Computed values

Sb3B5N8 (P3m1); r2SCAN+D3(BJ); density: 4.714 g cm⁻³; average nearest-neighbour interatomic distance: 1.773 Å; unit-cell edge length a: 2.744 Å; length of lattice vector c: 28.70 Å; average distance from the Sb site to its first coordination shell: 2.142 Å
rutile (TiO2), biaxial ε_∥ = +1.5%, (001) plane; Buckingham (force field); energy relative to the unstrained structure: 6.224 meV/atom; average in-plane stress (tensile positive): 6.430 GPa
Li2ThN2 (P-3), at a pressure of 3 GPa; r2SCAN+rVV10; calculated E_gap: 2.55 eV
CuCrO2 (C2/m), same cell size and shape as PdCrO2; GGA-PBEsol; average nearest-neighbour interatomic distance: 1.949 Å; avg. NN distance at the Cu site (2 neighbors): 1.934 Å
Hf2NbVN4 (C2/m), +0.8% uniaxial strain parallel to [010]; GGA-PBEsol; unit-cell edge length a: 10.13 Å; lattice parameter b: 3.142 Å; length of lattice vector c: 5.384 Å; density: 10.96 g cm⁻³; average nearest-neighbour interatomic distance: 2.163 Å; shortest N–neighbor distance in the first coordination shell: 2.153 Å
MgCo2O3 (P3m1), at a pressure of 16 GPa; GGA-PBE; net magnetization: 0.92 μB per atom
In3Ga2AlN6 (Cm); GGA-PBE; mean atomic volume: 13.6 Å³/atom
GaTaSe4 (P2/m), +3% uniaxial strain parallel to [001]; PBE+D3(BJ); mean atomic volume: 22.8 Å³/atom
SnS2 (I4/m); SevenNet-0 (machine-learned potential); mean atomic volume: 28.2 Å³/atom
NaCrO2 (C2/m), +3% uniaxial strain along [001]; GGA-PBE; maximum local spin moment: 2.986 Bohr magnetons
CoAgNi2Ge4 (Pm); GGA-PBE (remark: doubtful: it includes the strain energy of another functional's geometry); E_f: -0.09 eV/atom
Sn2PbSi5 (Pm), +3.6% equibiaxial strain in (001), other strain components zero; GGA-PBE; average nearest-neighbour interatomic distance: 2.509 Å; shortest Pb–neighbor distance in the first coordination shell: 2.718 Å; longest Pb bond length in the first coordination shell: 2.948 Å
Zr3S4Se2, two-dimensional structure; rSCAN; electron affinity χ: 5.28 eV
CrNiF4 (Cmmm); GGA-PBEsol (remark: not the ground state); net magnetization: 0.85 μB per atom
Ir2PtNiSi4 (Pm), -1.2% uniaxial strain parallel to [100]; GGA-PBE; unit-cell edge length a: 5.354 Å; lattice parameter b: 3.516 Å; length of lattice vector c: 6.021 Å; density: 11.00 g cm⁻³; average nearest-neighbour interatomic distance: 2.393 Å; shortest Si–neighbor distance in the first coordination shell: 2.362 Å
NbSi7C8 (R3m); SevenNet-l3i5 (machine-learned potential); mean atomic volume: 10.9 Å³/atom